Simulation summary

C₆H₈FeN₁₀O₂S₂ (space group C2/c, no. 15) | HSE06 | computed band gap 0.8 eV
ZrCeSrBaO₆ (space group P1̄, no. 2) | HSE06 | computed band gap 4.3 eV
La₄P₂Cl₃ (space group P3̄m1, no. 164) | r2SCAN+rVV10 | computed band gap 0.0 eV
Rb3AsO3S (space group P21/m) | HSE06 | computed band gap 4.7 eV
NiCr₃O₆H₆Cl₂ (space group R3̄m, no. 166) | HSE06 | computed band gap 3.7 eV
RuNaO₂F₂ (space group P2₁/c, no. 14) | r2SCAN | computed band gap 0.7 eV
SrVO2(PO4) (space group P21/c) | GW (G0W0 from r2SCAN) | computed band gap 5.1 eV
EuThTe6 (space group Amm2) | r2SCAN+rVV10 | computed band gap 0.0 eV
NiPbCs₂Br₆ (space group Fm3̄m, no. 225) | r2SCAN+U+rVV10 | computed band gap 2.1 eV
BiAuPtPd (space group F4̄3m, no. 216) | HSE06 | computed band gap 0.0 eV
AgLaSrS₃ (space group Pnma, no. 62) | HSE06 | computed band gap 2.7 eV
Al₂Ca₅Ge₂N₈ (space group Pbcn, no. 60) | r2SCAN | computed band gap 2.9 eV
C₃H₃O₃N₂Br (space group P2₁/m, no. 11) | r2SCAN+rVV10 | computed band gap 3.3 eV
ordered Cs₀.₄Rb₀.₆Br (space group C2/m, no. 12) | r2SCAN+rVV10 | computed band gap 4.5 eV
V5CrMn4 (space group P4/mmm) | r2SCAN | computed band gap 0.0 eV
LuRb₃Cl₆ (space group R3̄, no. 148) | r2SCAN+rVV10 | computed band gap 5.7 eV
Ca₂TlCs₃Cl₉ (space group P3̄m1, no. 164) | r2SCAN+rVV10 | computed band gap 0.4 eV
BiLi₆P (space group R3̄m, no. 166) | HSE06 | computed band gap 1.0 eV
ZrPbO₃ (space group R3̄, no. 148) | GW (G0W0 from r2SCAN) | computed band gap 4.4 eV
Cs₂TeF₆ (space group P6₃mc, no. 186) | HSE06 | computed band gap 5.7 eV
MnCmTeO₆ (space group C2/c, no. 15) | HSE06 | computed band gap 3.0 eV
NpAgYS₄ (space group Imma, no. 74) | HSE06 | computed band gap 2.4 eV
Ca₂Te₃O₈ (space group P1̄, no. 2) | HSE06 | computed band gap 4.3 eV
AuCsSiS₃ (space group C2/m, no. 12) | HSE06 | computed band gap 2.9 eV
FeNpTiO6 (space group P42nm) | HSE06 | computed band gap 1.8 eV
RhBa₂C₂ (space group P3̄m1, no. 164) | r2SCAN | computed band gap 0.0 eV
Pt₂Pd₃Ni₂ (space group C2/m, no. 12) | HSE06 | computed band gap 0.0 eV
Bi₂Tl₂CsCl₉ (space group P3̄m1, no. 164) | HSE06 | computed band gap 3.7 eV
Co₂CaBaF₈ (space group P1̄, no. 2) | r2SCAN+U | computed band gap 4.4 eV
C₈H₂Cu₂N₁₂O (space group C2/c, no. 15) | HSE06 | computed band gap 3.5 eV
MgCa₂Sb₂ (space group P2₁/c, no. 14) | HSE06 | computed band gap 1.3 eV
C₁₀H₁₅N₅O₄ (space group P2₁, no. 4) | HSE06 | computed band gap 4.3 eV